{"compound": "tetragonal (P42/nmc) ZrO2 with Gd on 3.12% of the cation sites and Nb on 3.12% of the cation sites", "system": "stress-free, one quasi-random Zr30GdNbO64 cell", "method": "HSE06", "remark": "the same calculation in r2SCAN+rVV10 missed its lab check", "mean strain-clamped static permittivity, electronic plus ionic": 52.6, "lowest eigenvalue of the clamped static dielectric tensor": 19.1, "intermediate principal static dielectric constant (strain-clamped)": 66.7, "maximum principal static dielectric constant, strain-clamped": 71.9}
{"compound": "tetragonal P42/nmc HfO2 with Ti substituting 6.25% of the cations", "system": "film constrained in plane to the (111) net of the polar phase, biaxially strained by -2%, own lowest-energy orientation, alloy modeled by one Hf30Ti2O64 SQS", "method": "r2SCAN+rVV10", "remark": "this method missed its lab check; the tetragonal cell is distorted, and is tetragonal only on average", "mean strain-clamped static permittivity, electronic plus ionic": 23.4, "static relative permittivity perpendicular to the film plane, strain held fixed, 4-fold axis inclined about 55° to the normal": 17.6, "lowest eigenvalue of the clamped static dielectric tensor": 15.9, "intermediate principal static dielectric constant (strain-clamped)": 20.6, "maximum principal static dielectric constant, strain-clamped": 33.6}
{"compound": "polar orthorhombic (Pca21) ZrO2 with Ce on 6.25% of the cation sites", "system": "(111) epitaxial film, +2% biaxial strain, alloy modeled by one Zr30Ce2O64 SQS", "method": "PBEsol", "remark": "not checked against measurements", "mean strain-clamped static permittivity, electronic plus ionic": 30.9, "εzz^S (static, z along the film normal)": 29.8, "average high-frequency dielectric constant ε∞": 5.66, "low-frequency dielectric constant along [100], the long axis, at constant strain": 24.9, "static dielectric constant along b at fixed strain": 33.5, "static k value along the polar c axis at fixed strain": 34.3}
{"compound": "polar orthorhombic (Pca21) ZrO2 with B on 6.25% of the cation sites and compensating vacancies on 1.56% of the O sites", "system": "stress-free, one quasi-random Zr30B2O63 cell", "method": "PBEsol", "mean strain-clamped static permittivity, electronic plus ionic": 24.9, "low-frequency dielectric constant along [100], the long axis, at constant strain": 21.7, "static dielectric constant along b at fixed strain": 25.7, "static k value along the polar c axis at fixed strain": 27.3}
{"compound": "Pca2₁ HfO2 with an uncompensated oxygen-vacancy concentration of 1.56% of the O sublattice", "system": "variable-cell relaxation to zero stress, Hf32O63 supercell", "method": "PBEsol", "remark": "not checked against measurements", "mean strain-clamped static permittivity, electronic plus ionic": 22.3, "average high-frequency dielectric constant ε∞": 5.33, "low-frequency dielectric constant along [100], the long axis, at constant strain": 20.1, "static dielectric constant along b at fixed strain": 24.7, "static k value along the polar c axis at fixed strain": 22.2}
{"compound": "Ca-doped monoclinic HfO2 (P21/c) with Ca on 3.12% of cation sites and charge-compensating vacancies on 1.56% of O sites", "system": "film constrained in plane to the (001) net of the polar phase, biaxially strained by -2%, own lowest-energy orientation, alloy modeled by one Hf31CaO63 SQS", "method": "LDA", "remark": "not checked against measurements", "mean strain-clamped static permittivity, electronic plus ionic": 16.5, "ε⊥ at constant strain (long axis ∥ film normal, twofold axis in the film plane)": 14.2, "average high-frequency dielectric constant ε∞": 4.96, "lowest eigenvalue of the clamped static dielectric tensor": 13.9, "intermediate principal static dielectric constant (strain-clamped)": 17.3, "maximum principal static dielectric constant, strain-clamped": 18.2}
{"compound": "Ti-doped monoclinic HfO2 (P21/c) with 37.5% of cation sites substituted", "system": "fully relaxed, single Hf20Ti12O64 SQS", "method": "HSE06", "mean strain-clamped static permittivity, electronic plus ionic": 23.8, "lowest eigenvalue of the clamped static dielectric tensor": 17.2, "intermediate principal static dielectric constant (strain-clamped)": 23.2, "maximum principal static dielectric constant, strain-clamped": 30.9}
{"compound": "yttrium and phosphorus co-doped Hf0.5Zr0.5O2, monoclinic P21/c polymorph, 9.38% and 9.38% of cation sites respectively", "system": "fully relaxed, single Hf13Zr13Y3P3O64 SQS", "method": "LDA", "remark": "a more distorted form of the stress-free monoclinic phase is lower", "mean strain-clamped static permittivity, electronic plus ionic": 19.1, "lowest eigenvalue of the clamped static dielectric tensor": 16.3, "intermediate principal static dielectric constant (strain-clamped)": 17.6, "maximum principal static dielectric constant, strain-clamped": 23.2}
{"compound": "polar o-Hf0.25Zr0.75O2 with 3.12% of the cations replaced by Ca and 1.56% of the O sites left vacant as compensation", "system": "fully relaxed, single Zr24Hf7CaO63 SQS", "method": "PBEsol", "mean strain-clamped static permittivity, electronic plus ionic": 25.4, "low-frequency dielectric constant along [100], the long axis, at constant strain": 21.9, "static dielectric constant along b at fixed strain": 27.2, "static k value along the polar c axis at fixed strain": 27.1}
{"compound": "t-phase ZrO2 (space group P42/nmc) with 6.25 cation% Gd and 6.25 cation% Nb", "system": "fully relaxed, single Zr28Gd2Nb2O64 SQS", "method": "HSE06", "remark": "the same calculation in r2SCAN+rVV10 missed its lab check", "mean strain-clamped static permittivity, electronic plus ionic": 46.4, "lowest eigenvalue of the clamped static dielectric tensor": 20.6, "intermediate principal static dielectric constant (strain-clamped)": 55.4, "maximum principal static dielectric constant, strain-clamped": 63.1}
{"compound": "monoclinic (P21/c) Hf0.5Zr0.5O2 with S on 3.12% of the anion sites", "system": "fully relaxed, single Hf16Zr16O62S2 SQS", "method": "r2SCAN+rVV10", "mean strain-clamped static permittivity, electronic plus ionic": 19.7, "lowest eigenvalue of the clamped static dielectric tensor": 16.2, "intermediate principal static dielectric constant (strain-clamped)": 20.6, "maximum principal static dielectric constant, strain-clamped": 22.3}
{"compound": "Pca2₁ Hf0.75Zr0.25O2 with an uncompensated oxygen-vacancy concentration of 3.12% of the O sublattice", "system": "fully relaxed, single Hf24Zr8O62 SQS", "method": "PBEsol", "remark": "not checked against measurements", "mean strain-clamped static permittivity, electronic plus ionic": 23.4, "average high-frequency dielectric constant ε∞": 5.71, "low-frequency dielectric constant along [100], the long axis, at constant strain": 20.8, "static dielectric constant along b at fixed strain": 25.6, "static k value along the polar c axis at fixed strain": 23.8}